{"formula": "intermetallic Sr2Zn3InAl4", "sg": "#115", "case": "neutral indium-on-aluminum antisite defect (In_Al) (site 2 of 3), periodic cell with 30 atoms", "xc": "BEEF-vdW", "DOS within ~0.4 eV of E_F [states/eV per atom]": 0.328}
{"formula": "manganese tin sulfide (Mn2SnS4)", "sg": "#65", "case": "nitrogen-on-sulfur substitution (N_S) (5-fold site), on 1 of 16 sublattice sites", "xc": "DFT-PBEsol", "DOS within ~0.4 eV of E_F [states/eV per atom]": 0.313, "total magnetization of the cell [μB]": 0.006, "maximum site-projected spin moment [μB]": 4.042}
{"formula": "ScSbSeTe2", "sg": "C2/m", "xc": "HSE06+D3(BJ)", "DOS within ~0.4 eV of E_F [states/eV per atom]": 0.119}
{"formula": "CaMg4Rh", "sg": "Pmma", "xc": "DFT-r2SCAN", "DOS within ~0.4 eV of E_F [states/eV per atom]": 0.507}
{"formula": "niobium titanium selenide (Nb2TiSe6)", "case": "freestanding sheet", "xc": "DFT-r2SCAN", "DOS within ~0.4 eV of E_F [states/eV per atom]": 0.538}
{"formula": "titanium niobium gallium carbide (Ti2Nb2GaC3)", "sg": "#194", "case": "manganese-on-titanium substitution (Mn_Ti), x_Mn = 8.33%", "xc": "DFT-PBEsol", "DOS within ~0.4 eV of E_F [states/eV per atom]": 0.432, "degree of spin polarisation around E_F [%]": -1.17, "total magnetization of the cell [μB]": 0.547, "maximum site-projected spin moment [μB]": 0.962}
{"formula": "GaIn5As2Sb4", "sg": "#6", "case": "neutral native antimony interstitial (Sb_i), periodic cell with 24 atoms", "xc": "DFT (LDA)", "DOS within ~0.4 eV of E_F [states/eV per atom]": 0.442}
{"formula": "niobium tungsten telluride (NbWTe4)", "sg": "#164", "case": "tantalum-on-tungsten substitution (Ta_W), on 1 of 6 sublattice sites", "xc": "rVV10", "DOS within ~0.4 eV of E_F [states/eV per atom]": 0.605}
{"formula": "platinum palladium silicide (PtPdSi)", "sg": "#6", "xc": "DFT-r2SCAN", "DOS within ~0.4 eV of E_F [states/eV per atom]": 0.205}
{"formula": "ruthenium copper oxide (Ru2CuO6)", "sg": "#136", "case": "neutral copper-on-ruthenium antisite defect (Cu_Ru), periodic cell with 36 atoms", "xc": "r2SCAN+D3(BJ)", "DOS within ~0.4 eV of E_F [states/eV per atom]": 0.568}
{"formula": "SrZn3Sb3", "sg": "R-3", "case": "neutral Zn interstitial, 28-atom cell", "xc": "optB88-vdW", "DOS within ~0.4 eV of E_F [states/eV per atom]": 0.240}
{"formula": "alpha-Ta2C", "sg": "P-3m1", "case": "Cl substituting for C, 11.1% Cl", "xc": "DFT-PBEsol", "DOS within ~0.4 eV of E_F [states/eV per atom]": 0.364}
{"formula": "Sc4AsTe3Se", "sg": "#8", "xc": "DFT-HSE06", "DOS within ~0.4 eV of E_F [states/eV per atom]": 0.310, "E_mix (ref. Sc4AsSe4 and Sc4AsTe4, both I4/m) [meV/atom]": 20.00}
{"formula": "intermetallic Pd3CuZn", "sg": "#63", "case": "neutral palladium vacancy (V_Pd) (site 2 of 3), periodic cell with 30 atoms", "xc": "DFT-r2SCAN", "DOS within ~0.4 eV of E_F [states/eV per atom]": 0.457}
{"formula": "MgSc4Ir2Cu", "sg": "R-3m", "case": "neutral Sc vacancy (next to 1 Cu, 4 Ir, 3 Mg and 6 Sc), 32-atom cell", "xc": "EV93", "DOS within ~0.4 eV of E_F [states/eV per atom]": 0.687}
{"formula": "Sn3ZrS5BrTe2", "sg": "#1", "case": "intermediate defect pair", "xc": "DFT-HSE06", "DOS within ~0.4 eV of E_F [states/eV per atom]": 0.205}
{"formula": "calcium lead antimonide (Ca20PbSb11)", "sg": "#38", "xc": "DFT-r2SCAN", "DOS within ~0.4 eV of E_F [states/eV per atom]": 0.247}
{"formula": "tin germanide (SnGe7)", "sg": "#44", "case": "silicon-on-germanium substitution (Si_Ge) (site 7 of 7), on 1 of 28 sublattice sites", "xc": "TPSS", "DOS within ~0.4 eV of E_F [states/eV per atom]": 0.075}
{"formula": "Al11MgN8As4", "sg": "#156", "case": "dopants on mutually distant sites", "xc": "DFT (LDA)", "DOS within ~0.4 eV of E_F [states/eV per atom]": 0.083}
{"formula": "La6Ge2Te3S", "sg": "#2", "xc": "DFT-HSE06", "DOS within ~0.4 eV of E_F [states/eV per atom]": 0.311}
{"formula": "PdAuIn4", "sg": "P4/mmm", "case": "neutral Au-on-Pd antisite, 24-atom cell", "xc": "DFT (LDA)", "DOS within ~0.4 eV of E_F [states/eV per atom]": 0.364}
{"formula": "intermetallic TaNb6Pd", "sg": "#139", "case": "neutral palladium-on-tantalum antisite defect (Pd_Ta), periodic cell with 32 atoms", "xc": "DFT-r2SCAN", "DOS within ~0.4 eV of E_F [states/eV per atom]": 0.894}
{"formula": "nickel germanide (Ni3Ge)", "sg": "#194", "case": "neutral germanium-on-nickel antisite defect (Ge_Ni), periodic cell with 24 atoms", "xc": "DFT-PBEsol", "DOS within ~0.4 eV of E_F [states/eV per atom]": 0.659}
{"formula": "intermetallic ScRhNiZn", "sg": "#216", "case": "neutral rhodium-on-scandium antisite defect (Rh_Sc), periodic cell with 32 atoms", "xc": "DFT-r2SCAN", "DOS within ~0.4 eV of E_F [states/eV per atom]": 0.484}